First-principles data

compound  space group  functional  energy relative to the composition-weighted average of PbSn2ZnS4 and PbSn2ZnSe4 in their Cm forms [meV atom⁻¹]
PbSn2ZnSe2S2  P1  PET-OMat-S (machine-learned potential)  4.244